Relaxed structures from a DFT study of Mo on W's site next to interstitial H in WS2 (P63/mmc); 2H polytype, at the measured lattice

They can include metastable forms, forms that only their symmetry keeps from distorting, and reference structures, such as a clean host or a free molecule. Many lattices were held, and may come from another functional. Learned potentials proposed many of the starting structures, and made any amorphous part.

A supercell with the defect (1 H, 1 Mo, 48 S and 23 W atoms, charge +1), relaxed in r2SCAN:
73
Lattice="-9.459 5.4612 0 -9.459 -5.4612 0 3.153 0 12.323" pbc="T T T"
S -7.876 -4.56 1.517
S -12.605 -1.829 1.517
S -9.453 -1.829 1.517
S -6.3 -1.829 1.517
S -3.146 -1.829 1.517
S -14.182 0.902 1.517
S -11.029 0.902 1.517
S -7.877 0.901 1.517
S -4.723 0.901 1.517
S -1.57 0.901 1.517
S -9.453 3.632 1.517
S -6.3 3.632 1.517
W -9.452 -3.65 3.081
W -6.299 -3.65 3.081
W -14.181 -0.919 3.081
W -11.028 -0.919 3.081
W -7.875 -0.919 3.081
W -4.722 -0.919 3.081
W -1.569 -0.919 3.081
W -12.605 1.811 3.081
W -9.452 1.811 3.081
W -6.299 1.811 3.081
W -3.146 1.811 3.081
W -7.875 4.542 3.081
S -7.875 -4.559 4.645
S -12.606 -1.829 4.645
S -9.453 -1.829 4.645
S -6.3 -1.828 4.645
S -3.147 -1.828 4.645
S -14.182 0.902 4.644
S -11.029 0.902 4.644
S -7.876 0.902 4.645
S -4.724 0.902 4.644
S -1.57 0.902 4.645
S -9.452 3.633 4.645
S -6.299 3.633 4.644
S -9.433 -3.657 7.664
S -6.297 -3.635 7.675
S -14.192 -0.898 7.672
S -11.035 -0.876 7.662
S -7.879 -0.903 7.67
S -4.737 -0.906 7.675
S -1.58 -0.908 7.667
S -12.609 1.837 7.676
S -9.459 1.831 7.675
S -6.318 1.828 7.676
S -3.183 1.811 7.662
S -7.875 4.554 7.675
W -7.864 -4.556 9.242
H -11.036 -2.73 9.241
W -12.637 -1.801 9.242
W -9.435 -1.804 9.242
W -6.309 -1.815 9.242
W -3.155 -1.803 9.242
W -14.183 0.921 9.242
W -11.032 0.935 9.242
W -7.894 0.917 9.242
W -4.75 0.91 9.242
W -1.583 0.882 9.242
Mo -9.459 3.653 9.242
W -6.307 3.651 9.242
S -9.433 -3.656 10.82
S -6.297 -3.634 10.81
S -14.192 -0.897 10.812
S -11.034 -0.875 10.822
S -7.879 -0.902 10.814
S -4.737 -0.905 10.81
S -1.58 -0.908 10.818
S -12.609 1.837 10.809
S -9.459 1.832 10.809
S -6.318 1.829 10.808
S -3.183 1.812 10.822
S -7.875 4.555 10.81

A supercell with the defect (1 H, 1 Mo, 48 S and 23 W atoms, charge +1), relaxed in HSE06:
73
Lattice="-9.459 5.4612 0 -9.459 -5.4612 0 3.153 0 12.323" pbc="T T T"
S -7.876 -4.559 1.529
S -12.606 -1.828 1.529
S -9.453 -1.828 1.529
S -6.3 -1.828 1.529
S -3.147 -1.828 1.529
S -14.182 0.903 1.529
S -11.03 0.902 1.529
S -7.877 0.902 1.529
S -4.724 0.902 1.529
S -1.57 0.902 1.529
S -9.453 3.633 1.529
S -6.3 3.633 1.529
W -9.452 -3.649 3.081
W -6.299 -3.649 3.081
W -14.182 -0.918 3.081
W -11.029 -0.919 3.081
W -7.876 -0.919 3.081
W -4.723 -0.919 3.081
W -1.57 -0.919 3.081
W -12.605 1.812 3.081
W -9.452 1.812 3.081
W -6.3 1.812 3.081
W -3.146 1.812 3.081
W -7.876 4.543 3.081
S -7.876 -4.559 4.632
S -12.606 -1.828 4.632
S -9.453 -1.828 4.633
S -6.3 -1.828 4.632
S -3.147 -1.828 4.633
S -14.182 0.903 4.632
S -11.029 0.903 4.632
S -7.877 0.903 4.633
S -4.724 0.903 4.632
S -1.571 0.903 4.633
S -9.453 3.633 4.633
S -6.3 3.633 4.632
S -9.433 -3.658 7.677
S -6.298 -3.636 7.687
S -14.193 -0.898 7.684
S -11.034 -0.877 7.676
S -7.878 -0.902 7.682
S -4.736 -0.906 7.687
S -1.578 -0.911 7.679
S -12.609 1.836 7.688
S -9.459 1.833 7.688
S -6.317 1.828 7.688
S -3.182 1.81 7.676
S -7.877 4.553 7.688
W -7.864 -4.558 9.242
H -11.036 -2.732 9.241
W -12.637 -1.801 9.242
W -9.434 -1.804 9.242
W -6.309 -1.816 9.242
W -3.153 -1.804 9.242
W -14.183 0.92 9.242
W -11.031 0.934 9.242
W -7.893 0.917 9.242
W -4.749 0.909 9.242
W -1.581 0.88 9.242
Mo -9.459 3.652 9.242
W -6.308 3.651 9.242
S -9.433 -3.657 10.807
S -6.298 -3.635 10.798
S -14.193 -0.897 10.8
S -11.034 -0.876 10.808
S -7.878 -0.902 10.802
S -4.736 -0.906 10.797
S -1.578 -0.911 10.805
S -12.609 1.836 10.797
S -9.459 1.833 10.796
S -6.317 1.828 10.796
S -3.182 1.811 10.808
S -7.876 4.553 10.796

A supercell with the defect (1 H, 1 Mo, 48 S and 23 W atoms, charge +1), relaxed in PBEsol:
73
Lattice="-9.459 5.4612 0 -9.459 -5.4612 0 3.153 0 12.323" pbc="T T T"
S -7.875 -4.562 1.516
S -12.605 -1.832 1.516
S -9.452 -1.832 1.516
S -6.299 -1.831 1.516
S -3.146 -1.831 1.516
S -14.181 0.9 1.516
S -11.029 0.899 1.516
S -7.876 0.899 1.516
S -4.723 0.899 1.516
S -1.569 0.899 1.517
S -9.452 3.63 1.516
S -6.299 3.63 1.516
W -9.451 -3.652 3.081
W -6.298 -3.652 3.081
W -14.181 -0.922 3.081
W -11.027 -0.922 3.081
W -7.875 -0.922 3.081
W -4.722 -0.922 3.081
W -1.568 -0.922 3.081
W -12.604 1.809 3.081
W -9.451 1.809 3.081
W -6.298 1.809 3.081
W -3.145 1.809 3.081
W -7.874 4.539 3.081
S -7.875 -4.561 4.645
S -12.605 -1.831 4.645
S -9.452 -1.831 4.646
S -6.299 -1.831 4.645
S -3.146 -1.831 4.645
S -14.181 0.9 4.645
S -11.028 0.9 4.645
S -7.876 0.9 4.645
S -4.723 0.9 4.645
S -1.57 0.9 4.646
S -9.452 3.63 4.645
S -6.299 3.63 4.645
S -9.435 -3.654 7.664
S -6.299 -3.633 7.673
S -14.195 -0.895 7.671
S -11.035 -0.874 7.663
S -7.878 -0.898 7.669
S -4.737 -0.904 7.674
S -1.578 -0.91 7.666
S -12.611 1.839 7.674
S -9.46 1.837 7.675
S -6.318 1.83 7.675
S -3.182 1.813 7.663
S -7.878 4.555 7.675
W -7.865 -4.555 9.242
H -11.037 -2.729 9.24
W -12.639 -1.798 9.242
W -9.434 -1.8 9.242
W -6.31 -1.813 9.242
W -3.155 -1.802 9.242
W -14.184 0.924 9.242
W -11.033 0.938 9.242
W -7.894 0.921 9.242
W -4.75 0.912 9.242
W -1.582 0.882 9.242
Mo -9.46 3.656 9.242
W -6.309 3.653 9.242
S -9.434 -3.653 10.82
S -6.299 -3.632 10.811
S -14.195 -0.894 10.814
S -11.035 -0.873 10.821
S -7.878 -0.898 10.816
S -4.737 -0.904 10.811
S -1.578 -0.909 10.819
S -12.611 1.839 10.81
S -9.46 1.838 10.81
S -6.318 1.831 10.81
S -3.182 1.814 10.821
S -7.878 4.556 10.81

A supercell with the defect (1 H, 1 Mo, 48 S and 23 W atoms, charge +1), relaxed in RPBE:
73
Lattice="-9.459 5.4612 0 -9.459 -5.4612 0 3.153 0 12.323" pbc="T T T"
S -7.876 -4.561 1.5
S -12.605 -1.831 1.5
S -9.453 -1.831 1.501
S -6.299 -1.831 1.5
S -3.146 -1.831 1.5
S -14.182 0.9 1.5
S -11.029 0.9 1.5
S -7.877 0.899 1.5
S -4.723 0.899 1.5
S -1.569 0.899 1.501
S -9.452 3.63 1.5
S -6.3 3.63 1.5
W -9.451 -3.652 3.081
W -6.298 -3.652 3.081
W -14.181 -0.921 3.081
W -11.028 -0.922 3.081
W -7.875 -0.922 3.081
W -4.722 -0.922 3.081
W -1.569 -0.922 3.081
W -12.604 1.809 3.081
W -9.451 1.809 3.081
W -6.299 1.809 3.081
W -3.146 1.809 3.081
W -7.875 4.54 3.081
S -7.875 -4.561 4.661
S -12.606 -1.831 4.661
S -9.452 -1.831 4.662
S -6.299 -1.83 4.661
S -3.146 -1.83 4.662
S -14.182 0.9 4.661
S -11.029 0.9 4.661
S -7.876 0.9 4.662
S -4.724 0.9 4.661
S -1.57 0.9 4.662
S -9.452 3.631 4.662
S -6.299 3.631 4.661
S -9.435 -3.654 7.648
S -11.035 -0.875 7.647
S -3.181 1.813 7.647
S -6.299 -3.633 7.658
S -14.195 -0.895 7.655
S -7.878 -0.899 7.653
S -4.736 -0.904 7.658
S -1.578 -0.91 7.65
S -12.61 1.838 7.658
S -9.459 1.836 7.659
S -6.317 1.83 7.659
S -7.878 4.555 7.659
W -7.865 -4.554 9.242
H -11.036 -2.729 9.241
W -12.64 -1.797 9.242
W -9.433 -1.8 9.242
W -6.309 -1.813 9.242
W -3.155 -1.803 9.242
W -14.184 0.924 9.242
W -11.032 0.937 9.242
W -7.893 0.921 9.242
W -4.749 0.912 9.242
W -1.582 0.881 9.242
Mo -9.459 3.655 9.242
W -6.309 3.653 9.242
S -9.435 -3.653 10.836
S -6.299 -3.632 10.827
S -14.195 -0.894 10.83
S -11.035 -0.875 10.837
S -7.878 -0.898 10.831
S -4.736 -0.904 10.827
S -1.578 -0.909 10.834
S -12.61 1.838 10.826
S -9.459 1.836 10.825
S -6.317 1.831 10.825
S -3.181 1.814 10.838
S -7.878 4.556 10.825
